Calculated properties

When S-site P in Ga2SeS (P-6m2) (1 in 8) is calculated with r2SCAN+D3(BJ) (remark: doubtful: the moment doesn't fit the electron count, so bands are partly filled on this k-mesh), the net spin magnetization integrated over the cell is 0.555 μB and the highest spin moment of any atom is 0.085 μB.